First-principles data

* silver aluminate [I-42d, no. 122], (110) slab, film 8.7 angstroms in thickness: TASK theoretical minimum direct band gap 2.314 eV
* PbSnSSe [Cm, no. 8]: PET-OMat-S (machine-learned potential) compression modulus 34 GPa
* Zn2SnSiN4 [I-4, no. 82], neutral missing Sn atom (V(Sn)), supercell of 40 atoms: BLYP+D3 (remark: doubtful: the run may have ended in a false, metastable or unconverged electronic or spin state) net spin magnetic moment per cell 0.001 μ_B, largest local magnetic moment (spin contribution) 0.001 μ_B
* Zr3MnAl3Si2 [P-62m], (10-10) surface, 17.0 Å film: DFT-HSE06 DOS near EF (about ±0.2 eV) 0.311 states/eV per atom
* Rh2CuSi [Fm-3m, no. 225], Pd replacing Rh (Pd(Rh)), 1/16 substitution: DFT-r2SCAN DOS near EF (about ±0.4 eV) 0.364 states/eV per atom
* 2H delafossite YCuO2, Li replacing Cu (Li(Cu)), 1/8 substitution: DFT-r2SCAN unit cell dimension a 3.525 Å, c lattice constant 11.37 Å, average distance from the impurity site to the 2 nearest atoms 1.814 Å, volume change per atom -0.139 %
* Li4NpO5 [I4/m, no. 87], neutral missing O atom (V(O)) (next to 5 Li and 1 Np), supercell of 30 atoms: DFT-HSE06 (remark: doubtful) theoretical largest energy gap near the Fermi level 1.951 eV
* Ti3Ga2O [P4_132, no. 213], Pb replacing Ga (Pb(Ga)), 1/8 substitution: rev-vdW-DF2 (remark: doubtful: it includes the strain energy of another functional's geometry) substitution energy 2.22 eV
* ScCo2 [P6_3/mmc, no. 194], (10-10) slab, film 12.4 angstroms in thickness: HSE03 net spin moment 0.91 Bohr magnetons per atom
* indium(III) telluride [R-3c, no. 167], (0001) slab, film 10.0 angstroms in thickness: DFT-HSE06 (remark: doubtful: this k-mesh is coarse for a metal) ionisation energy 5.89 eV
* Ir2As2TeSe [P2_1, no. 4]: DFT-PBEsol CBM effective mass 0.67 m_e
* In7P2Sb5 [P1], Te substituting for Sb (site 5 of 5), 1 in 10: DFT-PBEsol theoretical electronic gap between occupied and empty levels 0.000 eV
* AcOBr [P4/nmm], (100) surface, 4.3 Å film: r2SCAN+D3(BJ)-ATM ionisation energy 6.78 eV
* WSi2C3 [P3m1], neutral H interstitial, 24-atom cell: DFT-PBEsol DOS near EF (about ±0.4 eV) 0.283 states/eV per atom
* Mn3Fe4 [C2/m, no. 12]: DFT-r2SCAN (remark: doubtful) mean atomic volume 13.2 Å³/atom
* InCdBr3 [Pnma, no. 62], Se replacing Br (Se(Br)) (2-fold site), 1/24 substitution: DFT-HSE06 theoretical largest energy gap near the Fermi level 1.326 eV, theoretical electronic gap between occupied and empty levels 1.326 eV, net spin magnetic moment per cell 1 μ_B, largest local magnetic moment (spin contribution) 0.278 μ_B